First-principles data

ZrF4 in amorphous form, ligand transfer F* + TiCl4 → Cl* + TiFCl3, which hands Cl to a top Zr atom (originally bonded to 6 F), periodic surface cell, 1.39 nm² in area | RPBE//r2SCAN+rVV10 (remark: r2SCAN+rVV10 missed its lab check on barriers; a higher saddle may lie on the way; one site of one small amorphous model) | activation energy E_a, referenced to the adsorbed state: 0.06 eV | energy of the TS referenced to the separated reactants: 0.57 eV | reverse activation energy from the adsorbed products: -0.21 eV | highest overall barrier between any state and a later state, with the desorption step counted: 0.78 eV
4H-SiC, point defect Pd(Si), 4H polytype, Si(h) site, q = +2, no phonon-carrier scattering, defect concentration 1×10²⁰ cm⁻³, directionally averaged | PBEsol (partly with r2SCAN force constants) + T-matrix and Boltzmann transport (remark: the same calculation in r2SCAN missed its lab check on dopants that give free carriers; the defect's scattering is probably a little low; from a small supercell, whose images affect the defect strongly) | lattice thermal conductivity at room temperature with defect scattering from force-constant changes only: 252 W/m·K
amorphous 1:2:1 indium-gallium-zinc oxide, O atom (bonded to 2 Ga and 2 Zn; 3.27 Å from the defect) at an O vacancy (charge 0; the missing O was bonded to 2 Ga and 1 Zn; nearest metals Ga at 1.6 Å, Ga at 1.9 Å, Zn at 2.6 Å, Ga at 3.0 Å and Ga at 3.1 Å) | r²SCAN (remark: not checked against measurements; a learned potential made the glass; with the core hole its sign may differ) | initial-state O 1s core-level binding energy shift relative to the O average in the defect-free film: 0.11 eV | defect-induced initial-state shift in the O 1s binding energy of the same atom: -0.05 eV
otherwise clean GaP(001) 2×4 surface with mixed dimers, reaction Cl* + H* → HCl(g) (recombinative desorption) at the two atoms of one dimer (Ga-Cl and P-H), simulation box cross-sectional area: 2.36 nm2 | HSE06-D3(BJ)//r2SCAN+rVV10 (remark: its k-points omit Γ, so the gap may be too wide) | calculated HOMO–LUMO gap of the thin slab before reaction (including surface states): 1.93 eV | E_HOMO − E_vac of the slab before the reaction step: -5.40 eV | E_LUMO − E_vac of the slab before reaction: -3.47 eV | calculated thin-slab band gap including surface states after the reaction and removal of any gaseous product: 1.93 eV | E_HOMO (slab, vs. vacuum, after reaction, any gas product removed): -5.05 eV | E_LUMO of the reacted slab vs. vacuum (any gas-phase product removed): -3.12 eV
CHOH on Cp-precovered Mo(321) (2.4 Cp/nm²), slab area 1.67 × 10⁻¹⁴ cm² per cell | r2SCAN+rVV10//rev-vdW-DF2 (remark: the same calculation in rev-vdW-DF2 missed its lab check on clean surfaces; the layer has a lower arrangement that the search missed) | formation energy taking CH4(g), H2O(g) and H2(g) as reference states: 0.95 eV
WSi2 (I4/mmm, #139), point defect Rh(W), chemical potentials bounded by the elemental phases or spontaneous vacancy formation, competing compounds not considered | r²SCAN (remark: not checked against measurements; may not be converged with the cell's size) | Rh impurity formation energy in the W-rich limit, referenced to bulk Rh: 0.89 eV | Rh impurity formation energy in the Si-rich limit, referenced to bulk Rh: -0.05 eV
uncovered Ta(110) surface, reaction Et* + H* → C2H6 (ligand's removal by adsorbed hydrogen; following C2H6 → Et* + H*), slab model with a 1.23 nm² lateral cell | r2SCAN+rVV10 (remark: not checked against measurements) | reaction energy with products at infinite separation: 1.80 eV | ΔE_rxn (adsorbed products, before desorption): 1.56 eV | energy of desorption of the gaseous product: 0.24 eV
clean monoclinic ZrO2(-111) slab, C atom (bonded to 3 H and N; C-N 1.46 Å) of intact adsorbed Sn(NMe2)4, adsorbate coverage of 0.75 per nm² | r2SCAN ΔSCF on r2SCAN+rVV10 geometries (remark: not checked against measurements) | C 1s core-level shift relative to C bonded to 3 H and N in gas-phase Sn(NMe2)4: -0.28 eV | initial-state C 1s binding-energy shift vs. C bound to 3 H and N in gas-phase TDMASn: 1.16 eV | ΔBE_FS(C 1s) vs. C bonded to 3 H and N in gas-phase Sn(N(CH3)2)4: -1.44 eV
Ge, point defect C(i), at the measured lattice, charge +1, spin 1/2, about C2v symmetry, nucleus: Ge with 1 C at 1.86 Å and 2 Ge at 2.39 Å, 1.86 Å from the atom with the most spin | PBEsol on HSE06 geometries | N↑ − N↓ in the atom's Voronoi cell: 0.007 electrons
SnS2 (P-3m1, #164), 1T polytype, pulled in tension in the [2-1-10] direction, other stresses relaxed | r2SCAN+rVV10 | true stress σ at a tensile strain of 1%: 1.19 GPa | true stress σ at a tensile strain of 2.5%: 2.78 GPa | true stress σ at a tensile strain of 5%: 5.03 GPa | true stress σ at a tensile strain of 7.5%: 6.83 GPa | true stress σ at a tensile strain of 10%: 8.22 GPa | true stress σ at a tensile strain of 12.5%: 9.35 GPa
H:Si(100)-2×1 with both atoms of every dimer singly terminated, reaction Si-H* + Ti(NMe2)4 → Si-NMe2* + TiH(NMe2)3 (ligand's swap with surface hydrogen), simulation box cross-sectional area: 1.18 nm2 | HSE06-D3(BJ)//r2SCAN+rVV10 (remark: not checked against measurements) | forward barrier from the adsorbed state: 0.96 eV | E(TS) − E(separated reactants): 0.19 eV | reverse activation energy relative to the adsorbed products: 0.50 eV | overall barrier height including desorption, max(E_j − E_i) over all states i and later states j: 1.17 eV
AlN, nearest-neighbor C(N)–H(i) pair, charge state +1, Cs symmetry | HSE06 at r2SCAN's lattice | carbon–hydrogen bond distance in the defect center: 1.103 Å